Calculated properties

CaMnNiP2(100) surface (I-4m2, tetragonal), 7.5 Å film by PBEsol => surface formation energy 1.64 J m-2
intermetallic Ti$_8$CoRhAl$_6$ (P1) by r²SCAN-L (remark: doubtful: it includes the strain energy of another functional's geometry) => formation energy -0.32 eV per atom
ordered PbS$_{0.125}$Te$_{0.875}$ (P-1), neutral Te vacancy (site 4 of 4), 32-site supercell, all Δμ = 0 relative to the elemental phases by optB86b-vdW (remark: doubtful: it includes the strain energy of another functional's geometry) => E$_f$ 2.38 eV
Ti$_4$C$_2$AsP (P-6m2) by PET-OMat-S (machine-learned potential) => volume 13.0 Å³ per atom
intermetallic MnFe$_6$Ga$_6$ (Immm), neutral Ga vacancy (10-fold site), 26-atom supercell by r2SCAN => average outward relaxation of the first-neighbor shell around the defect -0.280 angstrom, max. displacement of host atoms 2.750 angstrom
calcium iridium oxide (CaIrO$_3$) (Cmcm), Fe substitutional on Ir, 1 out of 6 by HSE06 => spin polarization near the Fermi level 32.56 %, total magnetization of the cell 3 μ_B, highest spin moment of any atom 4.097 μ_B
Y$_2$Mn$_2$ReNiSi$_4$ (I-4) by HSE06 => calculated energy band gap 0.00 eV
ordered In$_{0.25}$Ga$_{0.5}$Al$_{0.25}$Sb (I-42m), Si substitutional on Al, 1 out of 5 by PET-MAD-S 1.6 (machine-learned potential) => substitution energy 0.93 eV